Calculated properties

A chromium substitutional on silicon in sinoite (disilicon dinitride oxide) (charge 0, spin 1, about C1 symmetry, nucleus: Si with 1 O at 1.62 Å and 3 N at 1.72 Å, 3.06 Å from the atom with the most spin) was studied in HSE06 (remark: the isotropic part lacks core polarization), where its isotropic ²⁹Si hyperfine coupling a equals -10.8 MHz and its axial ²⁹Si hyperfine coupling b (A∥ = a + 2b) equals -1.12 MHz.

A substitutional boron dopant paired with a substitutional selenium dopant in Si (silicon) (charge 0, spin 1/2, about Cs symmetry, nucleus: Si with 4 Si at 2.36 to 2.37 Å, 8.09 Å from the atom with the most spin) was studied in DD-PBE0 on HSE06 geometries (remark: probably depends on the cell's size; the isotropic part lacks core polarization), where its isotropic ²⁹Si hyperfine coupling a equals -14.0 MHz and its axial ²⁹Si hyperfine coupling b (A∥ = a + 2b) equals -0.34 MHz.

Within PBEsol on HSE06 geometries, S on O's site next to S on O's site in α-quartz SiO2 (P3221) (charge +1, spin 1/2, about C2 symmetry, nucleus: Si with 3 O at 1.59 to 1.60 Å and 1 S at 2.15 Å, 2.15 Å from the atom with the most spin, mean of 2 alike) (remark: the isotropic part lacks core polarization) is found to have an isotropic ²⁹Si hyperfine coupling a of -0.44 MHz and an axial ²⁹Si hyperfine coupling b (A∥ = a + 2b) of -1.03 MHz.

A chromium substitutional on silicon in β-silicon carbide (3C polytype, charge 0, spin 1, about Td symmetry, nucleus: Si with 4 C at 1.88 to 1.89 Å, 3.09 Å from the atom with the most spin, mean of 12 alike) was studied in DD-PBE0 on HSE06 geometries (remark: the isotropic part lacks core polarization), where its isotropic ²⁹Si hyperfine coupling a equals -14.9 MHz and its axial ²⁹Si hyperfine coupling b (A∥ = a + 2b) equals -1.09 MHz.

Within PBEsol on HSE06 geometries, an oxygen substitutional on nitrogen paired with a silicon substitutional on aluminum in AlN (aluminum nitride) (charge +1, spin 1/2, about Cs symmetry, nucleus: Si with 3 N at 1.78 Å, part of the defect and with the most spin) (remark: this charge is never the stable one; the isotropic part lacks core polarization) is found to have an isotropic ²⁹Si hyperfine coupling a of -805 MHz and an axial ²⁹Si hyperfine coupling b (A∥ = a + 2b) of -53.7 MHz.

Within r2SCAN on HSE06 geometries, a silicon substitutional on hafnium paired with an yttrium substitutional on hafnium in monoclinic hafnium oxide (P2<sub>1</sub>/c, no. 14) (charge 0, spin 1/2, about C1 symmetry, nucleus: Si with 5 O at 1.67 to 1.84 Å, part of the defect, 2.95 Å from the atom with the most spin) (remark: a lower, rearranged state exists; the isotropic part lacks core polarization) is found to have an isotropic ²⁹Si hyperfine coupling a of 18.3 MHz and an axial ²⁹Si hyperfine coupling b (A∥ = a + 2b) of -0.27 MHz.

Within DD-PBE0 on HSE06 geometries, a niobium substitutional on silicon in zincblende Si<sub>0.5</sub>Ge<sub>0.5</sub> (an ordered alloy, charge 0, spin 1/2, about D2d symmetry, nucleus: Si with 4 Ge at 2.40 Å, 3.95 Å from the atom with the most spin, mean of 4 alike) (remark: the isotropic part lacks core polarization) is found to have an isotropic ²⁹Si hyperfine coupling a of -1.50 MHz and an axial ²⁹Si hyperfine coupling b (A∥ = a + 2b) of 0.38 MHz.

Within r2SCAN on HSE06 geometries, a scandium substitutional on hafnium paired with a silicon substitutional on hafnium in ordered Hf<sub>0.5</sub>Zr<sub>0.5</sub>O<sub>2</sub> (Pc, no. 7) (polar orthorhombic phase, Hf and Zr in alternate (001) planes, charge 0, spin 1/2, about C1 symmetry, nucleus: Si with 6 O at 1.76 to 1.88 Å, part of the defect, 1.76 Å from the atom with the most spin) (remark: a lower, rearranged state exists; the isotropic part lacks core polarization) is found to have an isotropic ²⁹Si hyperfine coupling a of 31.2 MHz and an axial ²⁹Si hyperfine coupling b (A∥ = a + 2b) of -0.54 MHz.

Within PBEsol on HSE06 geometries, a silicon substitutional on lanthanum paired with an yttrium substitutional on lanthanum in hexagonal lanthanum oxide (charge 0, spin 1/2, about Cs symmetry, nucleus: Si with 4 O at 1.64 to 1.68 Å, 1 Y at 3.19 Å and 2 La at 3.24 Å, part of the defect, 3.19 Å from the atom with the most spin) (remark: this charge is never the stable one; the isotropic part lacks core polarization) is found to have an isotropic ²⁹Si hyperfine coupling a of -17.3 MHz and an axial ²⁹Si hyperfine coupling b (A∥ = a + 2b) of -0.25 MHz.

A boron substitutional on silicon paired with a hafnium substitutional on silicon in β-silicon nitride (P6<sub>3</sub>/m, no. 176) (charge 0, spin 1/2, about Cs symmetry, nucleus: Si with 4 N at 1.73 to 1.76 Å, 3.2 Å from the atom with the most spin, mean of 2 alike) was studied in DD-PBE0 on HSE06 geometries (remark: the isotropic part lacks core polarization), where its isotropic ²⁹Si hyperfine coupling a equals 4.85 MHz and its axial ²⁹Si hyperfine coupling b (A∥ = a + 2b) equals -0.60 MHz.

Al on Si's site next to interstitial H in ZrSiO4 (I41/amd) (charge +1, spin 1/2, about C1 symmetry, nucleus: Si with 4 O at 1.62 to 1.63 Å, 3.44 Å from the atom with the most spin) was studied in PBEsol on HSE06 geometries (remark: the isotropic part lacks core polarization), where its isotropic ²⁹Si hyperfine coupling a equals 3.24 MHz and its axial ²⁹Si hyperfine coupling b (A∥ = a + 2b) equals -0.20 MHz.

A silicon substitutional on zirconium paired with a silicon substitutional on zirconium in monoclinic zirconia (charge -1, spin 1/2, about C1 symmetry, nucleus: Si with 6 O at 1.78 to 1.87 Å, part of the defect, 3.31 Å from the atom with the most spin) was studied in PBEsol on HSE06 geometries (remark: this charge is never the stable one; the isotropic part lacks core polarization), where its isotropic ²⁹Si hyperfine coupling a equals -93.8 MHz and its axial ²⁹Si hyperfine coupling b (A∥ = a + 2b) equals -1.31 MHz.